HSE06 ΔSCF on r2SCAN+rVV10 geometries predicts that an O atom (bonded to C, and to Si of the surface) of intact adsorbed butanal on amorphous Si3N4 with NH2 and NH surface densities of 4.3 and 4.3 nm⁻², respectively (θ = 0.86 nm⁻²) (remark: its lab check passed, but had no case like this; one small patch, and a learned potential made the glass; the surface is metastable, as it has a lower form; at best metastable, as a reacted form is lower) has an EB(O 1s) (adsorbate-free surface E_vac = 0, calibrated to one experimental line) of 535.09 eV.
r2SCAN+rVV10 gives perovskite SrTiO3 with 2 Y for Sr and 1 Sr vacancy in 4 formula units (lowest arrangement found, stress-free, space group Pm, pseudocubic axes a ≤ b ≤ c) (remark: not checked against measurements; the cell is polar, so this may be a frozen ferroelectric's response; omits the quantum motion that keeps real SrTiO3 non-polar; includes local shifts around the defects) an ionic polarization P_ion (nominal charges) of 31.1 μC/cm².
ωB97M-V//PBE0-D3(BJ) predicts that the gas-phase reaction TiH4 + H2S → TiH3(SH) + H2 (remark: not checked against measurements) has a ΔH_rxn at 298 K of -131.2 kJ mol⁻¹, a reaction Gibbs free energy at 298 K and 1 bar of -131 kJ mol⁻¹, a reaction Gibbs free energy at 500 K and 1 bar of -131 kJ mol⁻¹ and a reaction Gibbs free energy at 700 K and 1 bar of -133 kJ mol⁻¹.
DLPNO-CCSD(T)/CBS//B3LYP-D4 plus ωB97M-V/SMD solvation with no outer waters and a literature proton hydration energy predicts that the aqueous equilibrium [Pt(OH)2(H2O)4]²⁺ ⇌ [Pt(OH)3(H2O)3]⁺ + H⁺ (remark: the same calculation in ωB97M-V/SMD missed its lab check; the method's mean absolute error on like measurements is 4.4 log units) has an acidity constant pK_a at 25 °C of -8.1.
harmonic transition-state theory on RPBE//rev-vdW-DF2 gives SiOC(CF3)(CHC(CF3)(O))* dissociation to Si* + hfac* on the (111) facet of iridium (hfac: hexafluoroacetylacetonate) a decadic logarithm of the forward rate coefficient in s⁻¹ at 200 °C of 7.1, a decadic logarithm of the forward rate coefficient in s⁻¹ at 300 °C of 8.2, a decadic logarithm of the forward rate coefficient in s⁻¹ at 400 °C of 9.0 and a log10 of the reverse rate constant in s⁻¹ at 300 °C, per site at unit coverages of 11.4.
rev-vdW-DF2 predicts that CCHCCHCO adsorbed on Ni(111) has a d_min(C–Ni), adsorbate C to surface Ni of 1.83 angstrom, a d_min(O–Ni), adsorbate O to surface Ni of 1.98 angstrom, a max. C-C bond length (adsorbate) of 1.45 angstrom, a d_C–H of the adsorbed species of 1.10 angstrom and a d_C–O of the adsorbed species of 1.28 angstrom.
optB88-vdW//rev-vdW-DF2 predicts that the dissociation of adsorbed CH2C to adsorbed CH2 and C on the Si termination of PtSi(011) (cell with b < a < c) (remark: the same calculation in rev-vdW-DF2 missed its lab check; the surface itself rearranges) has a transition-state energy relative to the adsorbed reactant of 2.50 eV.
r2SCAN+rVV10 + spin-orbit coupling predicts that Ru_Hf in free-standing monolayer 1T-HfS2 (remark: an unsure charge correction; such values missed their lab check) has a (2+/+) charge transition level above the VBM of -1.15 eV, a (2+/+) charge transition level below the CBM of 2.72 eV and a (+2/+1) transition level referenced to vacuum of -7.79 eV.
scalar-relativistic PBE0 gives an isolated system of one neutral vanadium atom and one neutral tantalum atom (lowest state found, impact parameter b = 0, vs. Ecm) (remark: not checked against measurements) a distance of closest approach at 300 eV of 0.833 angstrom, a distance of closest approach at 1000 eV of 0.622 angstrom and a distance of closest approach at 3000 eV of 0.4473 angstrom.
LAK on r2SCAN geometries predicts that an O atom (bonded to 2 Ga and 1 Zn at 1.84 to 2.07 Å) in low-density a-InGaZnO4 model with ρ = 4.75 g·cm⁻³ (pristine, quenched model 8) (remark: such values missed their lab check; a learned potential made the glass) has an electric quadrupole coupling constant C_Q of the O-17 nucleus of 4.59 MHz.
RPBE ΔSCF on r2SCAN+rVV10 geometries predicts that an O atom (bonded to H and C, and to Rh of the surface) of intact adsorbed MeOH on clean Rh(111) (θ = 1.01 nm⁻²) (remark: not checked against measurements) has a core-level O 1s binding-energy shift (relative to O bonded to H and C in gaseous MeOH, after adding the adsorbate-free surface's work function) of -1.16 eV.
r2SCAN+rVV10 predicts that polar orthorhombic (Pca21) ZrO2 with Be on 3.12% of the cation sites and compensating vacancies on 1.56% of the O sites ((001) film at -2% biaxial strain, one quasi-random Zr31BeO63 cell) has an average effective coordination number of Be of 3.0, a mean bond distance of Be to its bonded neighbours of 1.561 angstrom, an average effective coordination number of Zr of 6.7, a mean bond distance of Zr to its bonded neighbours of 2.127 angstrom, an average effective coordination number of O of 3.3 and a mean bond distance of O to its bonded neighbours of 2.100 angstrom.
B2GP-PLYP-D3(BJ)//ωB97X-D3(BJ) predicts that the electron-induced cleavage of a free RuI2(CO)3 molecule into neutral RuI2(CO)2, the CO⁺ fragment ion and 2 outgoing electrons (remark: not checked against measurements) has a 0 K thermochemical threshold energy of 15.33 eV.
transition-state theory on optB88-vdW//r2SCAN+rVV10 predicts that the reaction [C8H17O3P]H* + Ru(EtCp)2 → [C8H17O3P]Ru(EtCp)* + EtCpH (Ru(EtCp)2 = bis(ethylcyclopentadienyl)ruthenium) at a full inhibitor layer of octylphosphonic acid (bound by OctPO3H2 + OH* → PC8H18O3* + H2O; 0.7 per nm²) on SiOCH, modeled as methylated amorphous SiO2 with 2.8 Si-CH3 and 1.4 OH per nm² (1.45 nm² periodic slab, gas held at 10 Pa) (remark: not checked against measurements; one patch of a glass that a learned potential made; the separated products may be too high; the slab may have a lower form; with estimated vibrations) has an Arrhenius activation energy for product desorption into the gas phase at 250 °C of 1.78 eV and a log10(k_des/s⁻¹) of the gaseous product at 250 °C of 2.1.
r2SCAN predicts that an O atom (bonded to 1 Ga and 2 Zn at 1.85 to 1.98 Å) in amorphous In-Ga-Zn-O (In:Ga:Zn = 1:1:4) (pristine, quenched model 3) (remark: such values missed their lab check; a learned potential made the glass; the sign means little, as η is near 1) has an electric quadrupole coupling constant C_Q of the O-17 nucleus of 3.52 MHz and an asymmetry ηQ of the quadrupole coupling tensor of 0.90.
RPBE on r2SCAN+rVV10 geometries predicts that a shorted capacitor of wurtzite AlN (0001) between Co-ended CoAl(001) electrodes (8 cation planes thick, CsCl-type CoAl strained to fit the film, abrupt single-domain model) (remark: the same calculation in HSE06 missed its lab check) has an electron barrier height for polarization directed away from the interface of 2.70 eV, a Schottky barrier for electrons ΦBn (P toward the contact) of 2.17 eV, a hole Schottky barrier height with polarization pointing away from the interface of 1.62 eV and a Schottky barrier for holes ΦBp (P toward the contact) of 2.15 eV.
ωB97M-V/C-PCM//B3LYP-D4 gives the aqueous cleavage of the Si-N bond of Si(OPO(OH)2)(OH)2-NHSiH3 (a cluster model of nitride in phosphoric acid) by HF with H3O⁺ (3 further explicit waters, etchant at 1 mol/L, its parts already together, associative path) (remark: this method missed its lab check) a relative Gibbs energy of the pre-reactive complex (25 °C, separated reactants as zero) of 3.4 kJ mol⁻¹, a ΔG at 25 °C from the separated reactants to the first transition state (Si–F bond formation with hydrogen transfer) of 0.9 kJ mol⁻¹, a Gibbs free energy of the intermediate (adduct) relative to the separated reactants at 25 °C of -45.6 kJ mol⁻¹, a Gibbs free energy change ΔG on going from the separated reactants to the second TS (Si–N scission) at 25 °C of -27.9 kJ mol⁻¹ and a G(product complex) − G(separated reactants) at 25 °C of -99.9 kJ mol⁻¹.
HSE06 gives the point defect Si_i in cuprite (red copper oxide) a nearest-neighbour Si–O distance, charge state +2 of 1.65 angstrom, a nearest-neighbour Si–O distance, charge state +1 of 1.67 angstrom, a nearest-neighbour Si–O distance, charge state 0 of 1.63 angstrom and a nearest-neighbour Si–O distance, charge state -1 of 1.67 angstrom.
r2SCAN gives a Ga atom (bonded to 5 O; 3.27 Å from the defect) at an O vacancy (charge +2; the missing O was bonded to 3 Ga; nearest metals Ga at 2.2 Å, Ga at 2.3 Å, Ga at 2.7 Å, Ga at 3.3 Å and Ga at 3.8 Å) in amorphous Ga2O3 (remark: not checked against measurements; a learned potential made the glass; without the cell's charged background, about 0.2 eV higher per unit of positive charge; with the core hole its sign may differ) an initial-state Ga 1s binding energy relative to the average for gallium in the defect-free film of -0.05 eV and an initial-state Ga 1s core-level binding energy shift relative to the same atom in the defect-free structure of 0.15 eV.
DD-PBE0 predicts that an O vacancy holding one H in amorphous In-Ga-Zn oxide (In:Ga:Zn = 2:1:3) (mean over sites, Fermi level at the conduction band minimum, against ½O2 and ½H2) (remark: a learned potential made the glass; not checked against measurements) has a formation energy at charge +1 of 3.23 eV.
r2SCAN predicts that a Ga atom (bonded to 4 O; 2.94 Å from the defect) at an O vacancy (charge 0; the missing O was bonded to 2 In and 1 Ga; nearest metals In at 1.5 Å, In at 1.6 Å, Ga at 2.9 Å, Ga at 3.1 Å and In at 3.4 Å) in amorphous In-Ga-Zn-O (In:Ga:Zn = 3:1:2) (remark: such values missed their lab check; a learned potential made the glass; it may ionize in a larger cell; includes a lasting rearrangement of the glass) has a gallium-71 quadrupolar coupling C_Q of 16.0 MHz and an asymmetry ηQ of the quadrupole coupling tensor of 0.08.
rev-vdW-DF2 gives Ta((CH3)3CN)(N(CH3)2)3 adsorbed on N-terminated ε-TaN(10-11) (remark: some starts fell apart, so it may be short-lived) a shortest Ta(adsorbate)–Ta(surface) bond length of 3.22 angstrom, a d_min(N–Ta), adsorbate N to surface Ta of 2.15 angstrom, a max. C-C bond length (adsorbate) of 1.55 angstrom, a r_max(Ta–N), adsorbate-internal bonds of 2.36 angstrom and a r_max(C–N), adsorbate-internal bonds of 1.49 angstrom.
binary-encounter-Bethe (BEB) theory on Hartree-Fock orbitals with an ωB97M-V threshold gives gaseous CrCl4 (name: chromium tetrachloride) (remark: not checked against measurements; its ionization threshold is unsure; Hartree-Fock's electronic state may differ from DFT's) a 12 eV total electron ionisation (EI) cross-section of 0.466 Å², a 15 eV total electron ionisation (EI) cross-section of 1.87 Å², a 20 eV total electron ionisation (EI) cross-section of 5.60 Å², a 30 eV total electron ionisation (EI) cross-section of 10.4 Å², a 50 eV total electron ionisation (EI) cross-section of 14.4 Å² and a 70 eV total electron ionisation (EI) cross-section of 15.2 Å².
ωB97M-V without VV10//ωB97X-D3(BJ) predicts that gaseous SiCl2(NMe2)2 (name: dichlorobis(dimethylamino)silane) has a dipole moment μ of 2.52 D.
harmonic transition-state theory on optB88-vdW//rev-vdW-DF2 gives Si3H8(ads) → SiH3SiH2SiH2(ads) + H(ads) on TiSi2(111) (C54 phase, Si termination, Cl precoverage 10.3 nm⁻²) (1.36 nm² surface supercell) (remark: the same calculation in rev-vdW-DF2 missed its lab check on clean surfaces' barriers; the layer has a lower arrangement that the search missed; the surface itself rearranges; counts from the reactant's rearranged layer; the top may be too high, as its layer is in a higher form than the reactant's; may include a further rebuilding of the surface) a log10 of the unblocked reaction probability per gas-surface encounter at 300 °C (no blocking by the layer) of -18.8.
r2SCAN+rVV10 predicts that tetragonal (P4mm) PbTiO3(001) sandwiched between short-circuited Cu(001) electrodes (17 cation planes thick, ending in PbO, fcc Cu strained to fit the film, abrupt single-domain model, at the interface that the polarization points toward) (remark: not checked against measurements; the electrode is strained by up to 8.7%) has a Pb(film)–Cu(electrode) contacts per unit interface area of 6.6 per nm², a minimum distance between Pb in the film and Cu in the electrode of 2.57 angstrom and a mean contact distance d(Pb_film–Cu_electrode) of 2.57 angstrom.
HSE06 + Boltzmann transport with a constant mean free path predicts that elemental magnesium (Mg) (space group I4/mmm, #139) (r2SCAN-relaxed structure) (remark: not checked against measurements; in the main functional it relaxed into a higher symmetry; the lattice has imaginary phonons at 295 K in one or more functionals) has a transverse orbital magnetoresistance Δρ/ρ at Bλ = 100 T nm (averaged over three axes) of 0.97 %, a transverse orbital magnetoresistance Δρ/ρ at Bλ = 1000 T nm (averaged over three axes) of 27 %, a longitudinal orbital MR (three-axis average, field × mean free path = 100 T nm) of 0.58 % and a longitudinal orbital MR (three-axis average, field × mean free path = 1000 T nm) of 17 %.
r2SCAN predicts that Nb on Al's site in Al3Nb (space group I4/mmm) (site of multiplicity 4 and symmetry -4m2, D022 structure) has a relaxation volume V_rel calculated with a supercell of 108 lattice sites of 7.1 Å³ and a Bader net charge of the niobium atom in the antisite defect of 0.05 e.
r2SCAN+rVV10 predicts that a free-standing (111) slab of nonpolar orthorhombic (Pbcn) HfO2 with 5 cation layers (indexed with a = 4.9 Å, b = 5.7 Å, c = 5.2 Å, coverage of 2 H2O per 48 Å² on each surface) (remark: not checked against measurements) has a surface stress fxx (x along the 7.15 Å cell edge, tensile > 0) of 1.46 N/m, a surface stress perpendicular to the 7.15 Å cell edge (tensile positive) of 0.81 N/m and a magnitude of the surface shear stress along the 7.15 Å cell edge of 0.69 N/m.
rev-vdW-DF2//r2SCAN+rVV10 gives the reaction O-H* + Mo(NtBu)2(NMe2)2 → O-Mo(NtBu)2(NMe2)* + HNMe2 (Mo(NtBu)2(NMe2)2 = bis(tert-butylimido)bis(dimethylamido)molybdenum) at a full inhibitor layer of butylphosphonic acid (bound by BuPO3H2 + OH* → PC4H10O3* + H2O; 5.4 per nm²) on a-Al2O3 with a surface OH coverage of 7.2 per nm² (1.11 nm² surface unit cell) (remark: not checked against measurements; from a constrained structure, not a true saddle; one patch of a glass that a learned potential made; the reference layer relaxed to a lower form; the slab has a lower form) an apparent activation energy relative to the separated reactants of 18.15 eV and a ΔE‡ shift of the TS level by the inhibitor (inhibited − uninhibited, best site on each) of 19.04 eV.
rev-vdW-DF2 with HSE06 band edges gives the point defect Ag_i in tungstenite (tungsten(IV) sulfide) (space group P63/mmc, #194) (μi = μi(pure element) for every species) (remark: a lower state may be missing; not checked against measurements) a midgap formation energy of 2.22 eV and an equilibrium charge state for a mid-gap Fermi level of 1 e.
r2SCAN+rVV10 gives the etch step *TiF + *O + HF(g) + HF(g) → *TiF-F + *O-H + HF(g) (HF splitting its H-F bond over TiF and O, with a second HF as the proton's relay) on rutile-type TiO2(110) fluorinated to 5.2 terminal F and 5.2 bridging F per square nanometer (surface unit cell of 1.15 nm²) (remark: not checked against measurements; other bonds change too; sensitive to the slab's thickness; the surface is metastable, as it has a lower form) a lowest reaction energy found among the sites, separated reactants to separated products of 0.07 eV.